At the PBEsol on r2SCAN+rVV10 geometries level, c-CeO2(100) (fluorite, Fm-3m, free-standing slab, 8 cation layers) (bare surfaces) (remark: not checked against measurements) shows a specific surface energy (mean of both faces) of 1.64 J/m2, an energy relative to the bulk cubic (fluorite, Fm-3m) phase of 377.6 meV per cation and an absolute vacuum-level difference between the two surfaces of 0.00 eV.
According to one-shot HSE06 on r2SCAN+rVV10 orbitals and geometries, a free-standing (110) film of 6 cation layers cut from monoclinic (P21/c) ZrO2 (bare) (remark: not checked against measurements) has a specific surface energy (mean of both faces) of 1.36 J/m2 and an energy measured from that of the bulk P21/c monoclinic structure of 546.2 meV per cation.
According to PBEsol on r2SCAN+rVV10 geometries, a free-standing (211) slab of antipolar orthorhombic (Pbca) Hf0.5Zr0.5O2 with 5 cation layers (indexed with a = 10.0 Å, b = 5.2 Å, c = 5.1 Å, alternating Hf/Zr layers, coverage of 8 H2O per 90 Å² surface cell on each side) (remark: the same calculation in r2SCAN+rVV10 missed its lab check) has a specific surface energy (mean of both faces, relative to the crystal and free H2O at 0 K) of -0.35 J/m2 and an adsorption energy per H2O relative to the bare film (negative if favorable) of -1.122 eV.
At the rev-vdW-DF2 level, the (001) surface of ZrAl3 [I4/mmm] (outer planes as cut: Al2/Zr/Al/Al2 at depths of 0.0/2.1/2.2/4.3 Å, axes: 4.0 × 4.0 × 17.3 Å) (remark: not checked against measurements) shows a specific surface energy (at mid-range chemical potentials) of 1.62 J/m2, a specific surface energy (Al-poor limit) of 1.80 J/m2 and a specific surface energy (Al-rich limit) of 1.43 J/m2.
According to PBEsol on r2SCAN+rVV10 geometries, a vacuum-separated HfO2 (001) slab containing 7 cation planes and constructed from the tetragonal structure (space group P42/nmc) (Miller indices referred to a 3.6 × 3.6 × 5.2 Å cell, clean surface) (remark: not checked against measurements) has a specific surface energy (mean of both faces) of 1.44 J/m2, an energy measured from that of the bulk P21/c monoclinic structure of 462.0 meV per cation, a bulk energy difference ΔE, parent phase minus monoclinic (P21/c) phase of 134.8 meV per cation and an absolute vacuum-level difference between the two surfaces of 0.01 eV.
According to r2SCAN+rVV10 on rescaled PBEsol geometries, cubic Al(354) [No. 225] (miscut from (111), without reconstruction) (remark: not checked against measurements) has a specific surface energy of 1.22 J/m2. In the lab, Al (Fm-3m) shows a mean surface energy of 1.14 J/m² (in ultra high vacuum or helium).
According to LDA on r2SCAN+rVV10 geometries, an unsupported 6-cation-layer slab model of the brookite TiO2 (100) surface (both surfaces with 1 × (2 F in place of one O) per 28 Å² cell each, indexed to a 9.2 Å × 5.4 Å × 5.1 Å cell) (remark: not checked against measurements) has a specific surface energy (mean of both faces, relative to the crystal and free HF and H2O at 0 K) of 0.19 J/m2, a total-energy change per oxygen atom of the bare film replaced by 2 F, with uptake of HF and release of H2O (exothermic if negative) of -1.772 eV and an absolute vacuum-level difference between the two surfaces of 0.00 eV.
At the r2SCAN+rVV10 on rescaled PBEsol geometries level, cubic TiN(112) [No. 225] (miscut from nitrogen-terminated (111), not reconstructed, energetically preferred edge in PBEsol at the middle of the chemical potential range, most undercoordinated atom N with 3 neighbors, 0.33 N atoms per period short of the bulk-plus-terrace count) (remark: not checked against measurements) shows a specific surface energy (chemical potentials midway between the pure elements' limits) of 2.91 J/m2.
At the r2SCAN+rVV10//rev-vdW-DF2 level, the (110) surface of CoSi [P213] (outer planes as cut: Co/CoSi/Si/Si at depths of 0.0/0.7/1.2/1.6 Å) (remark: not checked against measurements) shows a specific surface energy of 2.86 J/m2.
According to r2SCAN on r2SCAN+rVV10 geometries, a free-standing (100) film of 6 cation layers cut from β (C2/m) Ga2O3 (indexed on a 12.2 × 3.0 × 5.8 Å cell, 2×1 cell, with 2 HF taken up on each face per 35 Å² cell) (remark: not checked against measurements) has a specific surface energy (mean of both faces, relative to the crystal and free HF at 0 K) of -0.26 J/m2, an energy relative to the bulk β (C2/m) phase and free HF at 0 K of -48.1 meV per cation and an adsorption energy per HF relative to the bare film (negative if favorable) of -1.032 eV.
At the r2SCAN+rVV10//rev-vdW-DF2 level, orthorhombic NiSi(111) [No. 62] (outer planes as cut: Ni/Si/Ni/Si at depths of 0.0/0.7/1.0/1.1 Å, axes: 5.2 × 3.4 × 5.6 Å) (remark: not checked against measurements) shows a specific surface energy of 2.07 J/m2.
At the r2SCAN+rVV10 on rescaled PBEsol geometries level, cubic Cu(335) [No. 225] (miscut from (111), without reconstruction) (remark: not checked against measurements) shows a specific surface energy of 2.02 J/m2. Experiment gives Cu (Fm-3m) a mean surface energy of 1.78 J/m².